Computed values

Crystal  Symmetry  Case  Functional  Remark  Result
SrAgAuSiTe3Se  P1, triclinic  -  GGA-PBEsol  -  transverse speed of sound in a polycrystal 1.128 km/s; elastic Debye temperature 123.8 K
C15 TiCo2  Fd-3m  -  TM  -  density of states within about 0.4 eV of the Fermi level 1.391 states/eV per atom
TiMo3Te8  Cm, monoclinic  chlorine-for-tellurium substitution (site 1 of 4), 1 out of 16  rVV10  -  density of states within about 0.4 eV of the Fermi level 0.453 states/eV per atom
MgYPd(10-10) surface  P-62m, hexagonal  film 6.4 angstroms in thickness  GAM  -  density of states within about 0.2 eV of the Fermi level 0.892 states/eV per atom
TaNb4Fe  C2/m, monoclinic  -  r²SCAN  -  density 9.923 g/cm³; mean distance to the nearest neighbour 2.761 Å; lattice constant a 10.27 Å; lattice constant b 3.274 Å; lattice constant c 6.401 Å; β of the conventional cell 108.8 °
Pd7Ni  Fm-3m, cubic  neutral hydrogen interstitial, periodic cell with 32 atoms  GGA-PBEsol  doubtful  net spin moment of the cell 9.077 μB
Ru2Ir  P-3m1, trigonal  -  MACE-MPA-0 (machine-learned potential)  -  volume 14.1 Å³ per atom
AsSe2  -  neutral arsenic vacancy in a sheet, periodic cell with 30 atoms  r²SCAN  doubtful: the result may have an error that comes from the set-up or the analysis  mean outward shift of the defect site's first shell of neighbours 0.324 Å
Ni6Au2Sn4BiSb  P1, triclinic  -  r2SCAN+rVV10  -  density of states within about 0.4 eV of the Fermi level 0.477 states/eV per atom
YBiO4(010) surface  C2/c, monoclinic  film 16.6 angstroms in thickness  r²SCAN  -  surface energy 1.43 J/m²
ordered Sc4.5In1.5N  P-3m1, trigonal  bismuth-for-indium substitution (site 2 of 2), 1 out of 6  BEEF-vdW  -  density of states within about 0.4 eV of the Fermi level 0.884 states/eV per atom
Cd5Zn3S3Se5  P3m1, trigonal  -  HSE  -  calculated widest gap near the Fermi level 1.565 eV; calculated gap between filled and empty levels 1.565 eV